DFT results

r²SCAN+rVV10 + transition-state theory with a kT/h prefactor run on Si dangling bond with two C back-bonds and one N back-bond near the nitridated SiO2/4H-SiC(11-20) interface, 0.6 Å into the 4H-SiC from interface 1, total charge 0, reaction: Si• + HF → Si-F + H (remark: one path at one site in one model; not checked against measurements) finished: log10 kf (kf in s⁻¹, ZPE-corrected) at 125 °C = 6.0, log10 kf (kf in s⁻¹, ZPE-corrected) at 400 °C = 9.0
HISS + transition-state theory with a kT/h prefactor run on regular O atom near the a-HfO2/a-InGaZn4O7 interface, 3.1 Å into the amorphous HfO2 from interface 2, total charge +1, reaction: O-H → H on another O, sought towards the channel's middle (remark: one path at one site in one model; not checked against measurements) finished: log10 kf (kf in s⁻¹, ZPE-corrected) at 125 °C = 8.1, log10 kf (kf in s⁻¹, ZPE-corrected) at 400 °C = 10.3
HSE06 + transition-state theory with a kT/h prefactor run on O vacancy near the SiO2/Si(001) interface (model 2), 1.4 Å into the Si from interface 1, total charge +1, reaction: Si-H-Si → Si-Si + H on a nearby anion (remark: one path at one site in one model; not checked against measurements) finished: log10 kf (kf in s⁻¹, ZPE-corrected) at 125 °C = -7.5, log10 kf (kf in s⁻¹, ZPE-corrected) at 400 °C = 1.1, log10(k_rev/s⁻¹) with zero-point energy correction at 125 °C = 0.7, log10(k_rev/s⁻¹) with zero-point energy correction at 400 °C = 5.9
HISS + transition-state theory with a kT/h prefactor run on a regular O atom near the interface of amorphous HfO2 on amorphous In2O3, 6.5 Å into the amorphous In2O3 from interface 1, total charge +1, reaction: O-H → H on another O, sought towards the channel's middle (remark: one path at one site in one model; the reactants have a lower arrangement; not checked against measurements) finished: log10 kf (kf in s⁻¹, ZPE-corrected) at 125 °C = 7.1, log10 kf (kf in s⁻¹, ZPE-corrected) at 400 °C = 9.7
HSE06 + transition-state theory with a kT/h prefactor run on Si₂O≡Si• centre near the interface of SiO2 on Si0.75Ge0.25(001) pseudomorphically strained to Si, 0.7 Å into the Si0.75Ge0.25 from interface 2, total charge -1, reaction: Si-H + H in a bond of the channel → bare Si + H2 (remark: one path at one site in one model; the bonds that change differ from those named; this method missed its lab check) finished: log10 kf (kf in s⁻¹, ZPE-corrected) at 125 °C = 1.1, log10 kf (kf in s⁻¹, ZPE-corrected) at 400 °C = 6.2
r²SCAN + transition-state theory with a kT/h prefactor run on an O dangling bond (backed by one Ge) near the interface of GeO2 on Ge(001), 5.0 Å into the amorphous GeO2 from interface 2, total charge 0, reaction: O-H + H′2 → O-H′ + HH′ (remark: one path at one site in one model; not checked against measurements) finished: log10 kf (kf in s⁻¹, ZPE-corrected) at 125 °C = -22.0, log10 kf (kf in s⁻¹, ZPE-corrected) at 400 °C = -7.5, log10(k_rev/s⁻¹) with zero-point energy correction at 125 °C = -22.0, log10(k_rev/s⁻¹) with zero-point energy correction at 400 °C = -7.5
HISS + transition-state theory with a kT/h prefactor run on Al2O3/Al0.25Ga0.75N(0001) interface with a nearby nitrogen vacancy, 6.1 Å into the Al0.25Ga0.75N from interface 2, the N face, (000-1), of Al0.25Ga0.75N against Al2O3, total charge +2, reaction: H in the N vacancy → the vacancy + H on a nearby anion (remark: one path at one site in one model; not checked against measurements) finished: log10 kf (kf in s⁻¹, ZPE-corrected) at 125 °C = -19.4, log10 kf (kf in s⁻¹, ZPE-corrected) at 400 °C = -6.0
RPBE + transition-state theory with a kT/h prefactor run on 2Si+1Al-backed N dangling-bond trap near Si3N4 on polar-face Al0.25Ga0.75N, 1.2 Å into the amorphous Si3N4 from interface 1, the metal face, (0001), of Al0.25Ga0.75N against Si3N4, total charge 0, reaction: N-H + H′2 → N-H′ + HH′ (remark: one path at one site in one model; an end point may not be fully relaxed; more than one step, with one saddle converged; not checked against measurements) finished: log10 kf (kf in s⁻¹, ZPE-corrected) at 125 °C = -1.2, log10 kf (kf in s⁻¹, ZPE-corrected) at 400 °C = 4.8
r²SCAN + transition-state theory with a kT/h prefactor run on intact Hf–O bond near the amorphous HfO2/amorphous In3GaZn2O8 interface, 1.7 Å into the amorphous HfO2 from interface 2, total charge 0, reaction: Hf-O + H2 → Hf-H + H-O (remark: one path at one site in one model; not checked against measurements) finished: log10 kf (kf in s⁻¹, ZPE-corrected) at 125 °C = -1.0, log10 kf (kf in s⁻¹, ZPE-corrected) at 400 °C = 4.9, log10(k_rev/s⁻¹) with zero-point energy correction at 125 °C = 8.2, log10(k_rev/s⁻¹) with zero-point energy correction at 400 °C = 10.4
HISS + transition-state theory with a kT/h prefactor run on missing O atom near the interface of amorphous Al2O3 with amorphous In3GaZn2O8, 2.1 Å into the amorphous Al2O3 from interface 2, total charge +1, reaction: H in the O vacancy → the vacancy + H on a nearby anion (remark: one path at one site in one model; not checked against measurements) finished: log10 kf (kf in s⁻¹, ZPE-corrected) at 125 °C = -26.6, log10 kf (kf in s⁻¹, ZPE-corrected) at 400 °C = -10.3
HSE06 + transition-state theory with a kT/h prefactor run on vacant O site near the interface of the HfO2/SiO2 stack on the (001) face of Si, 0.1 Å into the amorphous HfO2 from interface 2, the first interface of SiO2 with HfO2, total charge +1, reaction: H in the O vacancy → the vacancy + H on a nearby anion (remark: one path at one site in one model; not checked against measurements) finished: log10 kf (kf in s⁻¹, ZPE-corrected) at 125 °C = -10.4, log10 kf (kf in s⁻¹, ZPE-corrected) at 400 °C = -0.6
r²SCAN + transition-state theory with a kT/h prefactor run on missing O atom near the interface of amorphous Al2O3 with amorphous InGaZnO4, 0.6 Å into the amorphous Al2O3 from interface 1, total charge +1, reaction: H in the O vacancy → the vacancy + H on a nearby anion (remark: one path at one site in one model; may include a change elsewhere in the stack; not checked against measurements) finished: log10 kf (kf in s⁻¹, ZPE-corrected) at 125 °C = -6.1, log10 kf (kf in s⁻¹, ZPE-corrected) at 400 °C = 1.9